First-principles data

[r²SCAN] YPtSi (space group #62): net magnetization = 0.00 μB per atom
[PBE] ScMgPt₂ (space group #225): crystal density = 11.19 g/cm³, energy relative to the most stable decomposition products = -21 meV per atom, atomisation energy per atom = 5.23 eV per atom, total DOS at the Fermi energy = 0.54 per eV per atom
[PBE] Na₂BeF₄ (disodium tetrafluoroberyllate) (space group #164): crystal density = 2.48 g/cm³, energy relative to the most stable decomposition products = 54 meV per atom, atomisation energy per atom = 4.46 eV per atom [lab value: Na2BeF4 (orthorhombic, Pnma): density = 2.47 g/cm³ (298 K)]
[r²SCAN] NaLi2Zn3P3 (space group R3m): energy relative to the most stable decomposition products = 64 meV per atom
[r²SCAN] GdBeSi (space group P-6m2): formation enthalpy = -0.66 eV per atom
[HSE06] NaMgPO₄·H₂O (space group #31): calculated smallest valence-to-conduction band separation at the same k-point = 6.65 eV
[r²SCAN] KMn₂Cl₆ (space group #7): atomic volume = 24.8 Å^3/atom
[PBE] GdMg₇ (space group #229): formation enthalpy = 0.00 eV per atom